Task: estimate the MS-B86bl result for Sc6Ru4CuAu (space group I4/mmm, No. 139) (remark: doubtful: it includes the strain energy of another functional's geometry).
Answer: enthalpy of mixing ΔH_mix from the P4/mmm end members Sc3Ru2Au and Sc3Ru2Cu -3.788 meV atom⁻¹